Calculated properties

We ran WC on a neutral Sc vacancy defect (site 1 of 3) in ScInN₂ (Pmm2, #25) (24-atom supercell) (remark: doubtful: the moment doesn't fit the electron count, so bands are partly filled on this k-mesh) and found that its total spin magnetic moment of the cell is 2.496 Bohr magnetons and its highest spin moment of any atom is 0.381 Bohr magnetons.

We ran PBEsol+U on substitutional Sn on the Ge site in MgCoGeO₄ (Imma, #74) (substitution level 1/4) and found that its total spin magnetic moment of the cell is 0.000 Bohr magnetons and its highest spin moment of any atom is 2.697 Bohr magnetons.

When a neutral Mg vacancy defect (site 3 of 3) in Mg₅ZnO₆ (Cmmm, #65) (24-atom supercell) is calculated with r2SCAN meta-GGA, the total spin magnetic moment of the cell is 2 Bohr magnetons and the highest spin moment of any atom is 0.240 Bohr magnetons.

When substitutional Sb on the Si site (site 1 of 2) in GeSi₃O₈ (C2, #5) (substitution level 1/12) is calculated with optB88-vdW, the total spin magnetic moment of the cell is 1 Bohr magnetons and the highest spin moment of any atom is 0.337 Bohr magnetons.

When a neutral In vacancy defect in In₃Al₂GaN₆ (P31m, #157) (36-atom supercell) is calculated with DFT (PBEsol), the total spin magnetic moment of the cell is 3 Bohr magnetons and the highest spin moment of any atom is 0.455 Bohr magnetons.

We ran HSE06 hybrid DFT on substitutional Si on the Sb site in In₃PAsSb (Imm2, #44) (substitution level 1/5) and found that its total spin magnetic moment of the cell is 1.002 Bohr magnetons and its highest spin moment of any atom is 0.065 Bohr magnetons.

We ran r²SCAN+D3(BJ) on a neutral Al vacancy defect in In₂AlNP₂ (P3m1, #156) (24-atom supercell) (remark: doubtful: the moment doesn't fit the electron count, so bands are partly filled on this k-mesh) and found that its total spin magnetic moment of the cell is 0.598 Bohr magnetons and its highest spin moment of any atom is 0.049 Bohr magnetons.

We ran PBE+D3(BJ) on Pb substituting for In (site 1 of 2) in In2Ga2Se3Te (P3m1) (1 in 8) (remark: doubtful: the moment doesn't fit the electron count, so bands are partly filled on this k-mesh) and found that its total spin magnetic moment of the cell is 0.556 Bohr magnetons and its highest spin moment of any atom is 0.085 Bohr magnetons.

When substitutional F on the S site in WMoS₂Se₂ (P6̄m2, #187) (substitution level 1/8) is calculated with DFT-LDA, the total spin magnetic moment of the cell is 0.996 Bohr magnetons and the highest spin moment of any atom is 0.265 Bohr magnetons.

We ran DFT (PBE) on the neutral As self-interstitial in Al₄As₃P (P4̄3m, #215) (64-atom supercell) and found that its total spin magnetic moment of the cell is 1 Bohr magnetons and its highest spin moment of any atom is 0.227 Bohr magnetons.

We ran vdW-DF-cx on substitutional As on the S site in B4 MgS (6.25% As substitution) and found that its total spin magnetic moment of the cell is 1 Bohr magnetons and its highest spin moment of any atom is 0.588 Bohr magnetons.

We ran DFT (PBEsol) on Sn substituting for Sb in trigonal Cs3Sb2Br9 (P-3m1) (1 in 4) (remark: doubtful: the moment doesn't fit the electron count, so bands are partly filled on this k-mesh) and found that its total spin magnetic moment of the cell is 0.778 Bohr magnetons and its highest spin moment of any atom is 0.231 Bohr magnetons.

We ran DFT (PBE) on the neutral N self-interstitial in YScGaN₃ (P3m1, #156) (24-atom supercell) (remark: doubtful) and found that its total spin magnetic moment of the cell is 0.370 Bohr magnetons and its highest spin moment of any atom is 0.067 Bohr magnetons.

We ran DFT (PBE) on a neutral Cd vacancy defect in Li₂CdGeO₄ (C222₁, #20) (32-atom supercell) and found that its total spin magnetic moment of the cell is 2 Bohr magnetons and its highest spin moment of any atom is 0.381 Bohr magnetons.

When a neutral P interstitial in CdP2 (Pna21) (24-atom cell) is calculated with mBJ (remark: doubtful), the total spin magnetic moment of the cell is 0.333 Bohr magnetons and the highest spin moment of any atom is 0.087 Bohr magnetons.

When a neutral N vacancy (site 3 of 4) in α-Si3N4 (P31c) (28-atom cell) is calculated with DFT (PBE) (remark: doubtful: the moment doesn't fit the electron count, so bands are partly filled on this k-mesh), the total spin magnetic moment of the cell is 0.500 Bohr magnetons and the highest spin moment of any atom is 0.091 Bohr magnetons.